First-principles data

r²SCAN+rVV10 run on LaPSe₄ in P2₁/m, #11 (remark: has imaginary modes) finished: most imaginary phonon frequency = -32 cm-1, highest phonon frequency = 486 cm-1, highest longitudinal phonon frequency at gamma = 483 cm-1
DFT (r2SCAN) run on LaSiF₇ in P2₁/c, #14, 300 K finished: frequency below which heat is carried (50%) = 44 cm-1, frequency below which heat is carried (90%) = 251 cm-1